[GGA-PBEsol] copper indium gallium oxide (Cu₄InGa₃O₈) (space group P3̄m1), +2.25% shear strain between [11-20] and [0001]: average electron effective mass = 0.54 m0
[vdW-DF-C09] AuBr (space group P42/ncm): average electron effective mass = 0.58 m0
[LDA] ordered InSe₀.₅S₀.₅ (space group P6̄m2) (remark: doubtful: the gap is so narrow that the bands may be inverted): average electron effective mass = 0.07 m0
[LDA] manganese hafnium titanium oxide (Mn₂HfTiO₆) (space group R3): average electron effective mass = 2.15 m0
[GGA-PBEsol] aluminum antimonate (space group P3₁21): average electron effective mass = 0.47 m0
[LDA] scandium indium aluminum nitride (ScInAlN₃) (space group C2/m), -3.6% biaxial strain in the (100) plane (remark: doubtful): average electron effective mass = 0.90 m0
[GGA-PBE] strontium zirconium titanium oxide (Sr₄ZrTi₃O₁₂) (space group Pmmm), at 2 GPa: average electron effective mass = 0.61 m0
[PBE+D3] PbSi₄C₇ (space group P6̄) (remark: doubtful: the gap is so narrow that the bands may be inverted): average electron effective mass = 0.05 m0